First-principles data

When a F dopant on an O site (site 2 of 3) in molybdenum trioxide-II (space group P2_1/m) (1 in 24) is calculated with LDA (remark: doubtful: it includes the strain energy of another functional's geometry), the substitution energy E_sub is -0.92 eV.
When the (010) surface of CsGaSe3 (space group P21/c) (12.8 Å film) is calculated with PET-OMAD-S (machine-learned potential), the surface energy γ is 0.09 J/m².
We ran LDA on ZrFe6SiGe5 (space group P-6m2) and found that its DOS within ~0.4 eV of EF is 1.016 states/eV per atom, its spin polarization near the Fermi level is -43.45 % and its largest local magnetic moment (spin contribution) is 1.164 Bohr magnetons.
When a neutral In-on-Sb antisite in In4Sb3P (space group P-43m) (32-atom cell) is calculated with r2SCAN, the mean outward relaxation of the nearest neighbours around the defect is -0.040 Å and the maximum host-atom displacement is 0.183 Å.
When SbGaSe2Te (space group R3m) is calculated with PBE+D3(BJ), the length of lattice vector a is 3.934 Å, the lattice parameter c is 28.04 Å, the theoretical density is 6.323 g/cm3, the mean nearest-neighbour (NN) spacing is 2.761 Å and the mean interlayer d-spacing is 9.346 Å.
We ran PBE on SnGe3 (space group Cc) and found that its volume is 25.1 Å³ per atom.
When As3P (space group R-3m) is calculated with LDA, the B0 is 63 GPa.
When the SrPbF4(11-20) surface (space group R-3m) (4.2 Å film) is calculated with HSE06@PBE, the calculated energy gap is 6.56 eV.
We ran PBE on stishovite (SiO2) (space group P42/mnm) and found that its length of lattice vector a is 4.250 Å and its lattice parameter c is 2.705 Å. When it is measured, a = 4.178 Å (stishovite, 296 K, X-ray diffraction).
When Cu3Au-type NiPt3 is calculated with WC, the DOS within ~0.4 eV of EF is 1.450 states/eV per atom, the spin polarization near the Fermi level is -27.81 % and the largest local magnetic moment (spin contribution) is 0.677 Bohr magnetons.
We ran PET-MAD-S 1.6 (machine-learned potential) on the AuGa(100) surface (space group Pnma) (9.3 Å film) and found that its surface energy γ is 0.91 J/m².
We ran PET-OMat-S (machine-learned potential) on the (001) surface of Co5Pt (space group P2/m) (18.4 Å film) and found that its surface energy γ is 2.27 J/m².
We ran PBE+D3 on the (010) surface of InGaAl2Sb4 (space group Cm) (4.4 Å film) (remark: doubtful: it includes the strain energy of another functional's geometry) and found that its surface energy γ is 0.55 J/m².
We ran PBEsol on a neutral Sr vacancy in SrAg2 (space group Imma) (24-atom cell) and found that its DOS within ~0.4 eV of EF is 0.350 states/eV per atom.
When corundum-type In2O3 (space group R-3c) is calculated with HSE06@PBE, the calculated energy gap is 2.70 eV. In experiments on it, the band gap is 3.0 eV (corundum type, approximate).
When the Cd3SSe2(100) surface (space group Imm2) (6.5 Å film) is calculated with HSE06@PBE, the calculated energy gap is 2.37 eV.
When the SnSiO4(010) surface (space group Cmmm) (9.8 Å film) is calculated with PBE, the E_vac − E_CBM is 5.73 eV.
When an In dopant on a Zn site (site 2 of 2) in Cd2Zn3O5 (space group I-4m2) (16.7% In) is calculated with BLYP, the calculated HOMO-LUMO energy gap ΔEHL is 0.000 eV.
When the B20 RuGe(001) surface (space group P2_13) (4.8 Å film) is calculated with revPBE, the vacuum work function is 4.37 eV.
When the Hf2N2Se(10-11) surface (space group P-3m1) (11.2 Å film) is calculated with r2SCAN, the vacuum work function is 3.33 eV.
When the (110) surface of chalcopyrite MgSiN2 (space group I-42d) (8.1 Å film) is calculated with GLLB-SC, the calculated energy gap is 5.27 eV. Experiment gives bulk MgSiN2 (Pna21) a band gap of 5.6 eV (X-ray emission and absorption).
When a neutral Cs-on-Rb antisite in Cs2RbI3 (space group I4/mmm) (30-atom cell) is calculated with HSE06+D3(BJ), the calculated widest gap in the density of states around EF is 4.995 eV and the calculated HOMO-LUMO energy gap ΔEHL is 4.995 eV.
We ran PET-OMat-S (machine-learned potential) on Mn3CuAs2 (space group P4mm) and found that its c44 is 6.83 GPa.
We ran PBE on the YAuGe(11-20) surface (space group P6_3mc) (6.7 Å film) and found that its DOS within ~0.2 eV of EF is 0.634 states/eV per atom.